Task: estimate the DD-r2SCAN result for the complex formed by a F-on-O substitution and a Ti-on-Hf substitution in HfZrO4 (HZO) [Pc, monoclinic] (chemically ordered alloy, most stable configuration at every charge state) (remark: not checked against measurements).
Answer: relaxation volume (charge +1, Fermi level at the valence band top) -3.9 Å³, relaxation volume (charge +1, Fermi level at the conduction band bottom) -1.8 Å³, slope of the formation energy with tensile biaxial strain in the (001) plane (charge +1, Fermi level at the valence band top) 72 meV/% and slope of the formation energy with tensile strain under uniaxial stress along [100] (charge +1, Fermi level at the valence band top) -15 meV/%

Q: What does HSE06-D3(BJ)//r2SCAN+rVV10 with a ωB97M-V cluster correction give for the etch step (*O)2GeF2 + HF(g) + H2O(g) → (*O)GeF3 + *OH + H2O(g) (HF breaking the Ge-O back bond, with H2O as the proton's relay; once the site has reacted with 1 HF; Ge in place of the reacting Si atom) on α-cristobalite SiO2(101) surface with 4.9 single silanols/nm² (1.63 nm² slab model) (remark: r2SCAN+rVV10 missed its lab check on barriers; the saddle may be that of another motion)?
A: The activation barrier (from the adsorbed state) is 0.87 eV, the transition-state energy (relative to the separated reactants) is -0.48 eV, the reverse barrier (from an intermediate) is 0.56 eV and the overall barrier (largest rise from any state to a later one, desorption included) is 1.15 eV.

Q: What does LAK with a full core hole on r2SCAN geometries give for an O atom (neighbours Ga at 1.83 Å (which has 4 O), Ga at 1.91 Å (5 O), Zn at 1.91 Å (4 O); 1.79 Å from the defect) at an O vacancy (charge +2; the missing O was bonded to 1 In, 1 Ga and 1 Zn; nearest metals Zn at 1.7 Å, Ga at 1.9 Å, In at 2.3 Å, Ga at 3.5 Å and Ga at 3.8 Å) in amorphous In-Ga-Zn oxide (In:Ga:Zn = 2:3:1) (1 eV broadening, energy scale calibrated to ZnO's measured peak) (remark: such values missed their lab check; a learned potential made the glass)?
A: The onset of the O K-edge absorption (where the cross-section reaches 0.25 Mb) is 532.21 eV, the centroid of the O K-edge absorption (over 528 to 548 eV) is 538.66 eV, the peak energy of the O K-edge absorption (1st of 3 peaks) is 534.9 eV, the peak energy of the O K-edge absorption (2nd of 3 peaks) is 538.0 eV and the peak energy of the O K-edge absorption (3rd of 3 peaks) is 546.4 eV.

Task: estimate the HSE06 hybrid DFT result for interstitial As in ZrSiO4 [I41/amd] (remark: a lower state may be missing; the host's gap may be too narrow; the guest may have taken a host atom's site; this method missed its lab check).
Answer: transition level above valence band (+3/+1) 3.81 eV and transition level below conduction band (+3/+1) 2.65 eV

Task: estimate the r2SCAN+rVV10//rev-vdW-DF2 result for Pt(111) with adsorbed CCHCO (remark: the same calculation in rev-vdW-DF2 missed its lab check).
Answer: formation energy (against CH4(g), H2O(g) and H2(g)) 4.00 eV

Q: What does RPBE//r2SCAN+rVV10 give for the ligand transfer F* + HBr → Br* + HF, which hands Br to a top Zr atom (originally bonded to 6 F) on (100) crystal plane of beta-phase ZrF4, as a surface (A = 1.54 nm² per surface cell) (remark: r2SCAN+rVV10 missed its lab check on barriers; a barrierless path may exist)?
A: The activation barrier (from the adsorbed state) is 0.31 eV, the transition-state energy (relative to the separated reactants) is 0.57 eV and the reverse barrier (from the adsorbed products) is 0.11 eV.

Q: What does DFT (PBEsol) give for a single W adatom on Ta(110) with Ge in a quarter of its top layer (remark: not checked against measurements; the adatom is metastable, as it's lower once it enters or rearranges the surface; it may sink or react before it hops; the clean slab's structure differs between functionals; the added element's arrangement is assumed)?
A: The barrier for exchange with a surface atom is 0.528 eV.

Task: estimate the rev-vdW-DF2 on r2SCAN+rVV10 geometries result for the reaction Hf-O + H2 → Hf-H + H-O of one molecule with one Hf-O bond in a-La2Hf2O7 (at one 1.98 Å bond of the attacked HfO6 unit, selected for low transition-state energy, the leaving O bound to 1 Hf and 2 La at 106° and 128° from the bond) (remark: barely checked against measurements; a learned potential made the glass; other bonds change too; probably about 0.2 eV too low, to judge by coupled cluster on molecules; the search is unsure in glasses with a metal; the attacked bond doesn't fully break).
Answer: activation barrier (from the molecule's lowest state beside the bond) 0.76 eV